Computed values

When HfGeSi4N8 (space group Pm) (-2.4% biaxial strain in the (001) plane) is calculated with DFT (PBE), the theoretical minimum direct band gap is 2.606 eV.